(-111)-oriented monoclinic HfO<sub>2</sub> after surface hydroxylation (2.3 × 10¹⁴ terminal and 2.3 × 10¹⁴ bridging OH groups/cm²), S atom (bonded to O and Hf of the surface) of adsorbed atomic S, surface coverage 0.76 nm⁻²; PBEsol ΔSCF on r2SCAN+rVV10 geometries (remark: not checked against measurements; a bond of the surface opens); shift in S 2p3/2 core ionisation energy relative to sulfur attached to 2 H in H<sub>2</sub>S gas -2.64 eV
hydroxylated bixbyite In<sub>2</sub>O<sub>3</sub>(111) substrate with 3.4 × 10¹⁴ bridging OH groups/cm², S atom (in SH; bonded to H, and to 2 In of the surface) of the adsorbed product of the step OH* + H2S → SH* + H2O, surface coverage 0.56 nm⁻²; r2SCAN ΔSCF on r2SCAN+rVV10 geometries (remark: not checked against measurements; the product may have lower forms); shift in S 2p3/2 core ionisation energy relative to sulfur attached to 2 H in H<sub>2</sub>S gas -3.74 eV; initial-state part of BE(S 2p3/2) − BE(2p3/2 of S bonded to 2 H in H<sub>2</sub>S gas) -1.03 eV; final-state contribution to the S 2p3/2 core-level shift relative to S bonded to 2 H in gas-phase H<sub>2</sub>S -2.71 eV